1. Ge1 Li2 Se3 in Cmc2$_1$: r2SCAN meta-GGA density 3.70 g/cm³, energy above competing phases 15 meV/atom, cohesive energy 3.33 eV/atom
2. O4 Ti1 Zn2 in R-3: r²SCAN+rVV10 formation energy -2.35 eV/atom [experimental value: O4 Ti1 Zn2 (Fd-3m): formation enthalpy = -1650 kJ/mol, or -2.4426 eV/atom (298 K)]
3. S18 Ti17 in C2: r2SCAN meta-GGA density 4.30 g/cm³, energy above competing phases 38 meV/atom, cohesive energy 5.41 eV/atom, states at Fermi level 0.16 per eV per atom
4. K1 O4 Y1 Zr1 in P-42$_1$m: DFT (PBEsol) formation energy -3.14 eV/atom